Rb2Se2 (space group P-62m); r²SCAN+rVV10 and r²SCAN; electron–LO-phonon coupling constant αe: 2.77; polaron binding energy for electrons: 44 meV; hole Fröhlich coupling constant: 5.41; polaronic binding energy of a hole: 89 meV; effective LO phonon energy ħω_LO: 15 meV
HfAg2S3 (space group Cmce, orthorhombic); r²SCAN; average self-force constant of Ag: 45 N/m; average self-force constant of Hf: 147 N/m; average self-force constant of S: 119 N/m
Zn5In2S8 (space group I-4m2), holes; r²SCAN + SOC; thermoelectric power at 300 K and a carrier density of 1e+18 cm⁻³: 597 μV K⁻¹; thermoelectric power at 300 K and a carrier density of 1e+19 cm⁻³: 402 μV K⁻¹; thermoelectric power at 300 K and a carrier density of 1e+20 cm⁻³: 227 μV K⁻¹; thermoelectric power at 300 K and a carrier density of 1e+21 cm⁻³: 90 μV K⁻¹
Fe6ZrGe6 (space group P6/mmm, hexagonal); GGA-PBEsol; intrinsic resistivity at 300 K: 130 μΩ·cm
rock-salt SrPo, hole-type charge carriers; HSE06 + SOC; highest power factor normalised by the relaxation time at 300 K: 4.3 ×10¹⁰ W/(m K² s); highest power factor normalised by the relaxation time at 600 K: 11 ×10¹⁰ W/(m K² s); highest power factor normalised by the relaxation time at 900 K: 20 ×10¹⁰ W/(m K² s)
InCuGeSe4 (space group I-4, tetragonal), temperature: 300 K; r²SCAN+rVV10; phonon thermal conductivity: 4.7 W/m-K; monoisotopic lattice thermal conductivity: 4.8 W/m-K; κph with boundary scattering for 100 nm grains: 2.5 W/m-K; lattice thermal diffusivity: 3.0 mm²/s; constant-volume volumetric heat capacity ρc_v: 1.57 MJ/(m³ K); anharmonic phonon linewidth as a percentage of phonon frequency (weighted by heat capacity): 1.4
Sc5AgS8 (space group F-43m, cubic), temperature: 300 K; r²SCAN; frequency below which phonons contribute 50% of κL: 37 cm-1; frequency below which phonons contribute 90% of κL: 151 cm-1
Sr2GeN2 (space group Cmce, orthorhombic), free carriers (electrons); HSE06 + SOC; thermoelectric power at 900 K and a carrier density of 1e+18 cm⁻³: -15 μV K⁻¹; thermoelectric power at 900 K and a carrier density of 1e+19 cm⁻³: -22 μV K⁻¹; thermoelectric power at 900 K and a carrier density of 1e+20 cm⁻³: -75 μV K⁻¹; thermoelectric power at 900 K and a carrier density of 1e+21 cm⁻³: -63 μV K⁻¹